DFT results

r2SCAN gives Pt5Zn [C2/m] a mean atomic volume of 15.0 Å3/atom.